| Crystal | Space group | System | Theory | Remark | Result |
|---|---|---|---|---|---|
| cubic K₂TaSnO₆ | Fm3̄m, no. 225 | germanium dopant on a tin site (Ge_Sn), on 1 of 4 sublattice sites | r²SCAN | - | lattice constant a 8.012 Å; mean distance from the doped site to its 6 nearest neighbours 1.944 Å; change in volume per atom -2.452 % |
| monoclinic In₂Ga₂P₃As | Pm, no. 6 | lead dopant on an indium site (Pb_In) (site 1 of 4), on 1 of 8 sublattice sites | BEEF-vdW | doubtful | net spin moment of the cell 0.190 μB; largest spin moment on one atom 0.026 μB |
| (110) monoclinic Ba₃Cu₂Si₄ surface | C2/m, no. 12 | 7.7 Å slab | r²SCAN | - | mean distance to the nearest neighbour 2.590 Å; distance between the film's outermost nuclei 6.645 Å; shortest distance between two atoms 2.283 Å |
| tetragonal VNbW₂O₁₀ | P4mm, no. 99 | neutral native tungsten interstitial (Wᵢ), 28-atom supercell | HSE | doubtful | calculated widest gap near the Fermi level 0.755 eV |
| monoclinic CdSnSiO₅ | C2/c, no. 15 | aluminum dopant on a silicon site (Al_Si), on 1 of 4 sublattice sites | r²SCAN | - | net spin moment of the cell 1 μB; largest spin moment on one atom 0.238 μB |
| La4Ni3Pt3Mn2Si8 | C2 | - | DFT-LDA | - | density of states within about 0.4 eV of the Fermi level 0.587 states/eV per atom; spin polarisation near the Fermi level -1.96 %; largest spin moment on one atom 2.453 μB |
| orthorhombic K₄Au₂PBi | Amm2, no. 38 | - | HSE | - | calculated band gap 1.53 eV |
| monoclinic NiNb₂S₄Se₂ | C2/m, no. 12 | - | PET-OMat-S (machine-learned potential) | doubtful: it includes the strain energy of another functional's geometry | energy of formation -0.76 eV/atom |
| (110) tetragonal Ti₃RhZn₂ surface | P4mm, no. 99 | 4.4 Å slab | BLYP | - | work function 3.23 eV |
| trigonal CsNaPH | P3m1, no. 156 | calcium dopant on a sodium site (Ca_Na), on 1 of 9 sublattice sites | PBEsol+D3(BJ) | - | calculated widest gap near the Fermi level 0.722 eV; calculated gap between filled and empty levels 0.000 eV |
| chalcopyrite AgAlS₂ | - | titanium dopant on a silver site (Ti_Ag), on 1 of 10 sublattice sites | GGA-PBEsol | - | net spin moment of the cell 2.926 μB; largest spin moment on one atom 1.613 μB |
| (110) tetragonal TiNi₃Zn₂ surface | P4/mmm, no. 123 | 3.8 Å slab | GAM | - | work function 3.94 eV |